compound	case	functional	nearest-neighbor Gd-Si distance (charge state +4) [Å]	distance of the Gd atom from the lattice site, charge +4 [Å]	nearest-neighbor Gd-Si distance (charge state +3) [Å]	distance of the Gd atom from the lattice site, charge +3 [Å]	nearest-neighbor Gd-Si distance (charge state +2) [Å]	distance of the Gd atom from the lattice site, charge +2 [Å]
beta-silicon carbide	Gd_C	HSE06	2.49	0.98	2.47	0.99	2.48	0.92